HSE06 ΔSCF on r2SCAN+rVV10 geometries gives a Ga atom (in C4H10Ga; bonded to 2 C, and to 2 O of the surface) of the adsorbed product of the step O-H* + GaEt3 → O-GaEt2* + C2H6 on β-phase Ga₂O₃ (010) facet with a hydroxyl layer of 5.8 terminally bound and 5.8 bridge-bonded OH per nm² (coverage 0.73 per nm²) (remark: its lab check passed, but had no case like this; its calibration, in a metal, may not carry over; the product may have lower forms) a core-level Ga 2p3/2 binding energy (from the vacuum level of the adsorbate-free surface, calibrated to one measured line) of 1122.09 eV.